Q: What does LAK + Boltzmann transport with a constant mean free path give for Pt2CdZn (P4/mmm) (r2SCAN structure) (remark: not checked against measurements)?
A: The transverse orbital magnetoresistance Δρ/ρ (averaged over three axes, with field times mean free path at 100 T nm) is 0.66 %, the transverse orbital magnetoresistance Δρ/ρ (averaged over three axes, with field times mean free path at 1000 T nm) is 22 %, the longitudinal orbital magnetoresistance Δρ/ρ (averaged over three axes, with field times mean free path at 100 T nm) is 0.16 % and the longitudinal orbital magnetoresistance Δρ/ρ (averaged over three axes, with field times mean free path at 1000 T nm) is 2.2 %.

Q: What does r2SCAN-D4//ωB97X-D3(BJ) give for the gas-phase dissociative ionization e⁻ + GeMeBr2 → GeMeBr⁺ + Br + 2 e⁻ (remark: not checked against measurements)?
A: The thermochemical threshold energy at 0 K is 10.81 eV.

Q: What does RPBE//r2SCAN+rVV10 give for the reaction AlMe2(OiPr) → AlMe(OiPr)* + Me* (dissociative adsorption) on bare p(2×2) reconstruction of Si(100), dimers buckled (1.18 nm² cell) (remark: not checked against measurements)?
A: The adsorption energy before reaction (negative if bound) is -1.46 eV, the reaction energy (from the separated reactants to the product) is -1.75 eV and the reaction energy (from the separated reactants to the product, at the best site found) is -1.89 eV.

Q: What does ωB97M-V//r2SCAN+rVV10 give for Hf(MeCp)2Me(OMe) adsorbed on amorphous SiO2 with 2.1 OSiMe3 and 2.1 OH per nm² (coverage 0.69 per nm², intact) (remark: not checked against measurements; one small patch, and a learned potential made the glass; the surface is metastable, as it has a lower form)?
A: The adsorption energy (negative if bound) is -1.26 eV.